{"formula": "ScSb3Se4Te2", "case": "sheet, +3% uniaxial strain in its plane, at right angles to a shortest lattice vector", "xc": "r2SCAN meta-GGA", "in-plane transverse strain [%]": -0.523}
{"formula": "HfZrS2Te2", "case": "2D sheet, uniaxial strain of +0.5% in the sheet plane, transverse to the shortest primitive vector", "xc": "r2SCAN meta-GGA", "in-plane transverse strain [%]": -0.091}